Computed values

Ba₄ScSbTa₂O₁₂ (P4/mmm, No. 123); DFT (PBEsol) (remark: doubtful: the cell and its end members may not have kept one structure); energy relative to the composition-weighted average of Ba₂ScTaO₆ and Ba₂SbTaO₆ in their P4/mmm forms: 11.50 meV per atom